{"compound": "Ta2WAl", "space_group": "P4/mmm, No. 123", "method": "HSEsol", "c33 [GPa]": 370.7, "c44 [GPa]": 123.8, "Poisson's ratio (Voigt–Reuss–Hill average)": 0.296, "polycrystalline longitudinal sound velocity [km/s]": 4.985, "transverse wave speed cT in a polycrystalline solid [km/s]": 2.685, "θD from elastic constants [K]": 350.8}